First-principles data

Compound, Space group, Case, Functional, Surface energy [J/m²]
In3Al2NP4, "Cm, no. 8", "(010) face, 7.8 Å film", HSE, 0.77